Simulation summary

Eu-Ni-Ga compound EuNiGa₆ in No. 123 by PBEsol => lowest optical-branch frequency at the BZ center (negative for an imaginary mode) 61.24 cm^-1
Ca2Zn2GeSn in P-6m2 by PET-OMat-S (machine-learned potential) => lowest optical-branch frequency at the BZ center (negative for an imaginary mode) -63.23 cm^-1
CoPd3Ni4 in I4/mmm by PET-OMat-S (machine-learned potential) => lowest optical-branch frequency at the BZ center (negative for an imaginary mode) 109.2 cm^-1
Co₃Ni₅B₈ (cobalt nickel boride) in No. 8 by PET-OMat-S (machine-learned potential) => lowest optical-branch frequency at the BZ center (negative for an imaginary mode) 137.4 cm^-1
Pb2CdO3 in I4/mmm by SevenNet-l3i5 (machine-learned potential) => lowest optical-branch frequency at the BZ center (negative for an imaginary mode) -132.7 cm^-1
Sr₂CdH₆ (strontium cadmium hydride) in No. 164 by SevenNet-0 (machine-learned potential) => lowest optical-branch frequency at the BZ center (negative for an imaginary mode) 60.07 cm^-1
Cu-Ni-Sn compound Cu₂NiSn in No. 123, uniaxial [110] strain of -4.5%, laterally clamped by HSE06 => lowest optical-branch frequency at the BZ center (negative for an imaginary mode) 123.5 cm^-1
UCd2O5 in C2/c, +2% biaxial strain in the (001) plane by PBEsol => lowest optical-branch frequency at the BZ center (negative for an imaginary mode) 51.38 cm^-1, direction-averaged optical dielectric constant 5.074, directionally averaged long-wavelength refractive index 2.252
Pr2HfN2S2 in I4/mmm by MACE-MPA-0 (machine-learned potential) => lowest optical-branch frequency at the BZ center (negative for an imaginary mode) 63.76 cm^-1
Ge3Sn3Se5Te in C2/m by PET-OMAD-S (machine-learned potential) => lowest optical-branch frequency at the BZ center (negative for an imaginary mode) -103.1 cm^-1
RbLuTe2 in P63/mmc by PBEsol => lowest optical-branch frequency at the BZ center (negative for an imaginary mode) 26.17 cm^-1, direction-averaged optical dielectric constant 6.926, directionally averaged long-wavelength refractive index 2.632, optical birefringence (extraordinary minus ordinary) -0.415
Pd-Al-Pb compound Pd₂AlPb in No. 14 by PET-MAD-S 1.6 (machine-learned potential) => lowest optical-branch frequency at the BZ center (negative for an imaginary mode) 50.04 cm^-1
Ta₆GeSb in No. 200 by MACE-MPA-0 (machine-learned potential) => lowest optical-branch frequency at the BZ center (negative for an imaginary mode) 77.42 cm^-1
V-Ni compound VNi in No. 51 by MEAM (force field) => lowest optical-branch frequency at the BZ center (negative for an imaginary mode) -130.2 cm^-1
C₆H₅ClN₂ in No. 2 by PET-OMat-S+D3(BJ) (machine-learned potential) => lowest optical-branch frequency at the BZ center (negative for an imaginary mode) 53.34 cm^-1
Au₂AlGaSe₄ (gold aluminum gallium selenide) in No. 82 by PET-OMAD-S (machine-learned potential) => lowest optical-branch frequency at the BZ center (negative for an imaginary mode) -31.44 cm^-1
Mn2AlGaN in P4/mmm by MACE-MPA-0 (machine-learned potential) => lowest optical-branch frequency at the BZ center (negative for an imaginary mode) 131.9 cm^-1
Pu-Ru compound PuRu in No. 221, ε_[110] = +1.6%, uniaxial by PET-OMat-S (machine-learned potential) => lowest optical-branch frequency at the BZ center (negative for an imaginary mode) 113.9 cm^-1
Co-Pt-Fe compound Co₂Pt₂Fe in No. 44 by PET-OMat-S (machine-learned potential) => lowest optical-branch frequency at the BZ center (negative for an imaginary mode) 90.70 cm^-1
Fe-Rh-Ga compound FeRh₂Ga₃ in No. 123 by PBEsol => lowest optical-branch frequency at the BZ center (negative for an imaginary mode) 91.71 cm^-1
SrLi₆F₈ (strontium lithium fluoride) in No. 148 by PET-MAD-S 1.6 (machine-learned potential) => lowest optical-branch frequency at the BZ center (negative for an imaginary mode) 132.9 cm^-1
Mo-Cr-Mg compound MoCr₄Mg in No. 216 by PBEsol => lowest optical-branch frequency at the BZ center (negative for an imaginary mode) 199.5 cm^-1
FeBi2F8 in C2/m by PBEsol => lowest optical-branch frequency at the BZ center (negative for an imaginary mode) 71.74 cm^-1
C4H11NO2Te in Pmn21 by rVV10 => lowest optical-branch frequency at the BZ center (negative for an imaginary mode) 22.88 cm^-1
C₄H₁₂F₄O₂Se₂Sn₂ in No. 2, under 2 GPa pressure by r2SCAN+D3(BJ) => lowest optical-branch frequency at the BZ center (negative for an imaginary mode) 57.59 cm^-1
In₅AlP₅Bi in No. 156 by GFN1-xTB (tight binding) => lowest optical-branch frequency at the BZ center (negative for an imaginary mode) 15.35 cm^-1
VAu in P4/mmm by LDA (remark: not the ground state; doubtful) => lowest optical-branch frequency at the BZ center (negative for an imaginary mode) 162.0 cm^-1
SnSiC₂ in No. 160, at the lattice parameters of GeSiC₂ by r2SCAN+rVV10 => lowest optical-branch frequency at the BZ center (negative for an imaginary mode) -58.51 cm^-1
Ti₅C₄O in No. 166 by PBEsol => lowest optical-branch frequency at the BZ center (negative for an imaginary mode) 114.2 cm^-1
Sr3NiNb2O9 in P-3m1 by MACE-MPA-0 (machine-learned potential) => lowest optical-branch frequency at the BZ center (negative for an imaginary mode) -70.97 cm^-1
Li2CdMg in F-43m by PBEsol => lowest optical-branch frequency at the BZ center (negative for an imaginary mode) 161.1 cm^-1
Y-Fe-Al compound YFe₂Al₂ in No. 139 by MACE-MPA-0 (machine-learned potential) => lowest optical-branch frequency at the BZ center (negative for an imaginary mode) 141.0 cm^-1